Simulation summary

Compound	Symmetry	Case	Method	Result	experiment
BaAl2(CN2)4	No. 18	-	r²SCAN	magnetic moment per atom 0.00 Bohr magnetons per atom	-
Th2Pa2O9	No. 164	-	r²SCAN	theoretical density 9.70 g/cm³; energy above the lowest-energy combination of other phases 7 meV/atom; cohesion energy 7.86 eV per atom	-
Co2SiP4	No. 227	-	r²SCAN	magnetic moment per atom 0.00 Bohr magnetons per atom	-
Hf2ZrN4	No. 227	-	r2SCANh	E_f -1.86 eV per atom	-
Fe8NiPd3	No. 123	-	r²SCAN	maximum magnetic moment on an individual atom 3.09 μ_B; magnetization 1.91 T; abs((N_↑ − N_↓)/(N_↑ + N_↓)) at E_F 70 %; energetic preference for ferromagnetism over the lowest-lying alternative ordering 9 meV per magnetic atom	-
In3AsSe6	No. 2	-	HSE06	calculated min. direct gap 1.95 eV	-
B1 LuN	-	-	HSE06	calculated energy band gap 0.89 eV	band gap = 1.55 eV (rock-salt)
Ac2MgIn	No. 225	-	PBEsol	magnetic moment per atom 0.00 Bohr magnetons per atom	-
Mg2ZnGa	I4/mcm	(110) surface	r²SCAN	γ_surf 0.72 J m-2	-
NiSi(BO3)2(10-14) slab	No. 148	-	r2SCAN+U	γ_surf 0.97 J m-2	-
Dy5Ga2Sn9(118) slab	No. 71	-	r²SCAN	workfunction 3.80 eV	-
wurtzite AlN	No. 186	-	GW (G₀W₀@r2SCAN)	calculated energy band gap 6.41 eV	band gap = 6.02 eV (298 K, direct)